DFT results

an extra N atom in amorphous Ru70Ta30, in one cell, at the highest saddle of the easiest endless path, with nearby atoms Ru 1.97, Ru 2.00, Ru 2.01, Ru 2.09, Ta 2.13, Ta 2.59 Å away, without zero-point energy by DFT (r2SCAN) (remark: not checked against measurements; the glass itself settled at a site, which makes this unsure; a most stable site has a host atom moved to another place, and a lower one may have been missed; for H in metallic glasses such barriers are mostly above the measured ones; a learned potential made the glass) -> energy barrier to diffusion E_diff 1.59 eV